Calculated properties

When a neutral Pt vacancy in PtNi$_3$Al$_4$ in I4/mmm, tetragonal (vs. pure elements, 32 atoms/cell) is calculated with PET-OMAD-S (machine-learned potential), the ΔE$_f$ is 2.00 eV.

We ran DFT (PBEsol) on Ni3RuCo4Si3Ge in Pm and found that its N(E) within ~0.4 eV of E$_F$ is 0.864 states/eV per atom, its spin polarisation in the vicinity of the Fermi level is -2.69 %, its maximum spin magnetic moment on a single atom is 0.161 Bohr magnetons and its excess enthalpy over a mechanical mixture of Pm Ru$_4$Co$_4$Si$_3$Ge and Pm Ni$_4$Co$_4$Si$_3$Ge is 10.81 meV/atom.

When the (0001) facet of MoGe$_2$ in P6$_2$22, hexagonal (11.2 Å thick layer) is calculated with DFT (PBEsol), the E$_{vac}$ − E$_F$ is 4.38 eV.

When the (101) surface of TiNb4Ge3 in I4/mcm (6.7 Å film) is calculated with DFT (PBEsol), the E$_{vac}$ − E$_F$ is 3.99 eV.

We ran PBEsol+D3(BJ) on K$_3$AgAu$_2$As$_2$ in C2/m, monoclinic (remark: doubtful: it includes the strain energy of another functional's geometry) and found that its excess enthalpy over a mechanical mixture of R$\bar{3}$m K$_3$Au$_3$As$_2$ and R$\bar{3}$m K$_3$Ag$_3$As$_2$ is -8.140 meV/atom.

When a Ti-for-Nb substitution (site 4 of 4) in TaNbN$_2$ in P3m1, trigonal (doped with 25% titanium) is calculated with r2SCAN+SOC, the N(E) within ~0.4 eV of E$_F$ is 0.238 states/eV per atom.

We ran r2SCAN meta-GGA on the (100) facet of TaNb$_6$ in I4/mmm, tetragonal (6.5 Å thick layer) (remark: doubtful: the cells may differ in a second way, such as a distortion that only some of them made, so their differences needn't come from the stated change) and found that its surface energy σ is 2.66 J/m2.

We ran DFT (PBEsol) on the (10$\bar{1}$0) facet of BaZrNb$_2$O$_8$ in P$\bar{3}$m1, trigonal (5.1 Å thick layer) and found that its calculated band gap E$_g$ is 1.36 eV.

We ran HISS+SOC on the (101) facet of Sc$_2$Sb in P4/nmm, tetragonal (7.3 Å thick layer) (remark: doubtful: it includes the strain energy of another functional's geometry) and found that its surface energy σ is 1.47 J/m2.

We ran DFT (PBEsol) on a neutral Zn-on-V antisite in VZn7 in Fm-3m (32-atom cell) and found that its N(E) within ~0.4 eV of E$_F$ is 0.437 states/eV per atom, its spin polarisation in the vicinity of the Fermi level is 3.04 % and its maximum spin magnetic moment on a single atom is 0.582 Bohr magnetons.

We ran DFT-LDA on the (11$\bar{2}$0) facet of PdFeTe$_2$ in P$\bar{3}$m1, trigonal (8.0 Å thick layer) (remark: doubtful: it includes the strain energy of another functional's geometry) and found that its surface energy σ is 0.85 J/m2.

We ran HSE06 hybrid DFT on the (010) surface of TaMoSi in Ima2 (9.0 Å film) and found that its N(E) within ~0.2 eV of E$_F$ is 0.709 states/eV per atom.

When a (100) slab of CoGe$_2$ (film thickness ~7 Å) is calculated with DFT (PBEsol), the calculated band gap E$_g$ is 0.00 eV.

When Ti$_2$MnFePt$_2$Ga$_2$ in P$\bar{4}$m2, tetragonal is calculated with DFT (PBEsol), the N(E) within ~0.4 eV of E$_F$ is 0.437 states/eV per atom, the spin polarisation in the vicinity of the Fermi level is 18.89 % and the maximum spin magnetic moment on a single atom is 1.362 Bohr magnetons.

We ran r2SCAN meta-GGA on a Nb-for-Ta substitution in Ta$_2$RhC in R$\bar{3}$m, rhombohedral (1-in-14 replacement) and found that its unit-cell parameter a is 3.067 Å, its lattice constant c is 20.36 Å, its average distance from the impurity site to the 3 nearest atoms is 2.178 Å and its lattice volume change on a per-atom basis is 0.075 %.

When a S-for-O substitution (next to 2 Sc and 1 W) in Sc$_2$WBiO$_8$ in Cmmm, orthorhombic (1-in-16 replacement) is calculated with HSE06 hybrid DFT, the substitution energy E$_{sub}$ is 4.04 eV.

We ran DFT (PBEsol) on the (100) facet of AgCd$_2$GaS$_4$ in I$\bar{4}$2m, tetragonal (5.7 Å thick layer) and found that its valence band maximum below the vacuum level is 6.10 eV.

We ran optB86b-vdW on the (001) surface of AuCu2 in I41/amd (11.5 Å film) and found that its E$_{vac}$ − E$_F$ is 5.03 eV.

When Zn$_5$S$_2$SeTe$_2$ in I$\bar{4}$m2, tetragonal is calculated with r2SCAN meta-GGA, the hole eff. mass (directional harmonic avg.) is 0.323 mₑ.

When Sn$_6$Se$_4$S in C2, monoclinic is calculated with DFT (PBEsol) (remark: doubtful: the cell and its end members may not have kept one structure), the excess enthalpy over a mechanical mixture of C2/m Sn$_6$S$_5$ and C2/m Sn$_6$Se$_5$ is -0.251 meV/atom.

We ran HSE06 hybrid DFT on the (100) surface of CsAlCl4 in Pnma (17.5 Å film) and found that its calculated band gap E$_g$ is 6.62 eV.

We ran r2SCAN meta-GGA on a K-for-Ba substitution (13-fold site) in Ba$_5$GaSi$_2$ in Fmmm, orthorhombic (1-in-20 replacement) and found that its N(E) within ~0.4 eV of E$_F$ is 0.849 states/eV per atom.

When a neutral In vacancy (site 1 of 2) in ZrIn$_3$ in I4/mmm, tetragonal (supercell of 36 atoms, under indium-rich conditions) is calculated with SevenNet-l3i5 (machine-learned potential), the ΔE$_f$ is 0.76 eV.

We ran r2SCAN meta-GGA on MgCd3Cu6Ga2 in P3m1 and found that its V/N is 14.7 Å3/atom.